Computed values

r2SCAN gives tetragonal (P42/nmc) ZrO2 with uncompensated vacancies on 1.56% of the O sites (stress-free, Zr32O63 cell) (remark: not checked against measurements) a theoretical electronic band gap (counting any defect levels) of 1.61 eV.
r²SCAN+rVV10 gives polar orthorhombic (Pca21) HfO2 with La on 3.12% of the cation sites and Ta on 3.12% of the cation sites (fully relaxed Hf30LaTaO64 supercell, one special quasi-random structure) (remark: not checked against measurements) a theoretical electronic band gap (counting any defect levels) of 4.16 eV.
LDA gives O-deficient Si-doped monoclinic ZrO2 (P21/c), 6.25% of cations replaced by Si and 1.56% of O sites vacant without charge compensation (fully relaxed Zr30Si2O63 supercell, one special quasi-random structure) (remark: not checked against measurements) a theoretical electronic band gap (counting any defect levels) of 2.28 eV.
HSE06 on r²SCAN+rVV10 geometries predicts that Pca2₁ Hf0.5Zr0.5O2 ((001) film, ε_xx = ε_yy = +3%, single SQS cell (Hf16Zr16O64), lowest unconstrained switching pathway found, 32 f.u. switched) has a theoretical electronic band gap (at the transition state) of 5.77 eV.
r²SCAN+rVV10 predicts that perovskite SrTiO3 ((001) film clamped to the lattice of LaNiO3, space group I4cm) (remark: not checked against measurements) has a theoretical electronic band gap of 2.60 eV.
PBEsol gives P42/nmc ZrO2 containing 12.5 cation% Nb and compensating cation vacancies on 3.12% of the cation sites (fully relaxed Zr27Nb4O64 supercell, one special quasi-random structure) (remark: not checked against measurements) a theoretical electronic band gap (counting any defect levels) of 3.20 eV.
HSE06 on r²SCAN+rVV10 geometries predicts that layered hexagonal (held flat) Al0.75Sc0.25N with B on 12.5% of the cation sites (stress-free, one quasi-random Al30Sc12B6N48 cell) (remark: this method missed its lab check) has a theoretical electronic band gap (counting any defect levels) of 2.87 eV.
HSE06 predicts that La–Y co-doped polar o-phase ZrO2 (Pca2_1) with La on 6.25% and Y on 6.25% of cation sites, compensated by vacancies on 3.12% of O sites (fully relaxed Zr28La2Y2O62 supercell, one special quasi-random structure) (remark: not checked against measurements; the polar phase is strongly distorted) has a theoretical electronic band gap (counting any defect levels) of 5.23 eV.
HSE06 on r²SCAN+rVV10 geometries gives wurtzite Al0.67Sc0.33N with B on 16.7% of the cation sites ((0001) film at +2% biaxial strain, one quasi-random Al24Sc16B8N48 cell, uniform polarization reversal through the layered hexagonal structure) a theoretical electronic band gap (at the transition state) of 2.63 eV.
HSE06 on r²SCAN+rVV10 geometries gives carbon-doped HfO2, antipolar orthorhombic phase (Pbca), dopant concentration 3.12% of cation sites (fully relaxed Hf31CO64 supercell, one special quasi-random structure) (remark: not checked against measurements) a theoretical electronic band gap (counting any defect levels) of 5.46 eV.
HSE06 on r²SCAN+rVV10 geometries predicts that polar orthorhombic (Pca21) ZrO2 with Si on 6.25% of the cation sites, with the dopants filling adjacent cation planes in turn, normal to the polar phase's b axis (stress-free, Zr30Si2O64 cell, lowest unconstrained path found for polarization reversal in 32 formula units) has a theoretical electronic band gap (at the transition state) of 5.52 eV.
HSE06 on r²SCAN+rVV10 geometries gives the polar Pca2₁ phase of ZrO2 with 6.25 cat.% Co and compensating vacancies on 3.12% of O sites (0 GPa, one Zr30Co2O62 quasirandom supercell, spatially uniform +P to −P switching, tetragonal pathway) a theoretical electronic band gap (at the transition state) of 4.44 eV.
HSE06 on r²SCAN+rVV10 geometries gives the polar Pca2₁ phase of HfO2 with 6.25 cat.% Y and compensating vacancies on 1.56% of O sites (0 GPa, one Hf30Y2O63 quasirandom supercell, spatially uniform +P to −P switching, tetragonal pathway) (remark: the tetragonal structure is distorted) a theoretical electronic band gap (at the transition state) of 5.50 eV.
HSE06 on r²SCAN+rVV10 geometries gives wurtzite AlN with Gd on 16.7% of the cation sites ((0001) film at -1% biaxial strain, one quasi-random Al40Gd8N48 cell) (remark: this method missed its lab check; 4f levels left out) a theoretical electronic band gap (counting any defect levels) of 4.49 eV.
r2SCAN gives La,Al-codoped t-Hf0.5Zr0.5O2 (P42/nmc) with 6.25% La and 6.25% Al on the cation sublattice and 3.12% of O sites vacant for charge compensation (fully relaxed Hf14Zr14La2Al2O62 supercell, one special quasi-random structure) (remark: not checked against measurements; the tetragonal cell is distorted, and is tetragonal only on average) a theoretical electronic band gap (counting any defect levels) of 4.43 eV.
HSE06 on r²SCAN+rVV10 geometries predicts that polar orthorhombic (Pca21) HfO2 with Y on 6.25% of the cation sites and compensating vacancies on 1.56% of the O sites ((001) film at -2% biaxial strain, one quasi-random Hf30Y2O63 cell) (remark: not checked against measurements) has a theoretical electronic band gap (counting any defect levels) of 4.92 eV.